Computed values

We ran r2SCAN+D3(BJ) on a neutral oxygen interstitial defect in 2H-Se₂Ta (24-atom cell) and found that its maximum host-atom displacement Δr_max is 0.565 Å.

We ran PBE+rVV10L on Si₂TiZr (No. 31) and found that its theoretical energy band gap is 0.00 eV.

When a substitutional iodine atom in Se (No. 152) (1 in 27) is calculated with PBE+D3(BJ), the a-axis length is 4.062 Å, the length of lattice vector c is 5.239 Å, the average of the 2 shortest interatomic distances from the doping site is 2.819 Å and the relative change in mean atomic volume is 1.786 %.

We ran PBEsol on Hf₂NbO₈V (No. 82) and found that its V/N is 10.6 Å³/atom.

We ran HSEsol on AlAs₂In₄Sb₃(112̄0) (No. 160) (9.0 Å film) and found that its ionisation energy is 5.14 eV.

We ran LDA on beta-Ag₂Te(010) (8.8 Å film) (remark: doubtful: it includes the strain energy of another functional's geometry) and found that its surface energy σ is 0.44 J m⁻².

When the (11-20) surface of Cd2SeTe (P3m1) (8.9 Å film) is calculated with PBEsol, the ionisation energy is 5.59 eV.

When a neutral boron interstitial defect in C₂NbTa (No. 187) (48-atom cell) is calculated with r2SCAN, the near-Fermi-level density of states (DOS, window half-width ≈ 0.4 eV) is 0.355 states/eV per atom.

When MnZnS2 (P3m1) is calculated with mBJ (remark: not the ground state), the theoretical widest band gap in the vicinity of the Fermi level is 1.348 eV and the theoretical energy gap between occupied and unoccupied states is 1.348 eV.

When NbO₄Ti (No. 14) is calculated with PBE (remark: doubtful), the near-Fermi-level density of states (DOS, window half-width ≈ 0.4 eV) is 0.538 states/eV per atom, the largest local magnetic moment (spin contribution) is 0.001 μ_B and the spin polarization around the Fermi energy is 22.79 %.

When a neutral zinc antisite on the lithium site (site 2 of 2) in Li₆O₄Zn (No. 137) (44-atom cell, from the pure elements) is calculated with PBE, the E_f is 3.55 eV.

When indium incorporated on the tin sublattice (site 1 of 4) in Ge₉Si₃Sn₄ (No. 156) (25% In) is calculated with LDA (remark: doubtful), the total magnetic moment per cell is 0.090 μ_B and the largest local magnetic moment (spin contribution) is 0.057 μ_B.

We ran PBE+D2 on Sb2SSeTe (R3m) and found that its theoretical energy band gap is 0.53 eV.

When MoSi₆W₂(001) (No. 21) (6.6 Å film) is calculated with vdW-DF-C09 (remark: doubtful: it includes the strain energy of another functional's geometry), the surface energy σ is 2.59 J m⁻².

When AlGaN₂(112̄0) (No. 156) (7.9 Å film) is calculated with PBE, the surface energy σ is 1.91 J m⁻².

When Cd substituting for Mg in magnesite (MgCO3) (R-3c) (1 in 8) is calculated with r2SCAN, the theoretical widest band gap in the vicinity of the Fermi level is 5.387 eV and the theoretical energy gap between occupied and unoccupied states is 5.387 eV.

We ran PBEsol on AsBaFZn(100) (No. 129) (8.4 Å film) and found that its mean distance to the closest neighbouring atom is 2.503 Å, its separation of the film's two opposite outermost atomic planes is 6.577 Å and its smallest interatomic separation is 2.410 Å.

We ran r2SCAN on the (100) surface of WGeSi (Ibam) (8.0 Å film) and found that its work function Φ is 4.57 eV.

When GaInSb₂(112̄0) (No. 156) (6.8 Å film) is calculated with PBEsol (remark: doubtful: it includes the strain energy of another functional's geometry), the surface energy σ is 0.43 J m⁻².

When CoIr (C2/m) is calculated with LDA, the near-Fermi-level density of states (DOS, window half-width ≈ 0.4 eV) is 1.364 states/eV per atom, the spin polarization around the Fermi energy is -2.95 % and the largest local magnetic moment (spin contribution) is 1.320 μ_B.

We ran r2SCAN on AlB₃P₄ (No. 215) and found that its highest phonon frequency at q = 0 for the cell used in the calculation is 706.4 1/cm and its ΔE_mix vs. F4̄3m AlP and F4̄3m BP is 271.7 meV atom⁻¹.

When Bi₂PbSn(112̄0) (No. 156) (7.6 Å film) is calculated with PBE (remark: doubtful), the near-Fermi-level density of states (DOS, window half-width ≈ 0.2 eV) is 0.364 states/eV per atom.

When the (11-20) surface of delafossite CuInO2 (R-3m) (10.1 Å film) is calculated with HSE06+D3(BJ), the EA is 3.88 eV.

We ran PBE+D3(BJ) on a sheet of β-ClHfN (2 layers) and found that its EA is 4.29 eV.

We ran PBE on a (111) film of CoSi2 (about 12 Å thick, with Ti for the outermost Si) and found that its mean distance to the closest neighbouring atom is 2.318 Å, its separation of the outermost nuclei along the surface normal is 11.14 Å and its nearest-neighbour separation between a substitutional atom and the host film is 2.388 Å.

We ran HSE06@PBE on a sheet of α-OPb (No. 129) (3 layers) and found that its ionisation energy is 4.88 eV.

We ran MS2 on N substituting for C (site 2 of 3) in Ta3NbC3 (R3m) (1 in 12) (remark: doubtful: it includes the strain energy of another functional's geometry) and found that its substitutional energy is -0.95 eV.

We ran r2SCAN on Al₂NbO₈Ta (No. 8) (remark: doubtful: the cell and its end members may not have kept one structure) and found that its ΔE_mix vs. Cmc21 AlTaO₄ and Cmc21 AlNbO₄ is 1.391 meV atom⁻¹.

When Cd₂Hg₂Te₅Zn (No. 160) is calculated with PET-OMAD-S (machine-learned potential), the lowest Γ-point phonon frequency excluding acoustic modes (imaginary reported as negative) is 15.64 1/cm.

We ran r2SCAN on Cu₂S (No. 96) and found that its formation energy from the elements is -0.21 eV per atom. Experiment gives Cu2S (chalcocite, P21/c) a formation enthalpy of -79.5 kJ/mol (298.15 K).

We ran r2SCAN on C40 CrSi₂(0001) (10.5 Å film) and found that its surface energy σ is 2.00 J m⁻².

We ran PBEsol on As₂Ga₂ScTa (No. 22) and found that its formation energy from the elements is -0.48 eV per atom.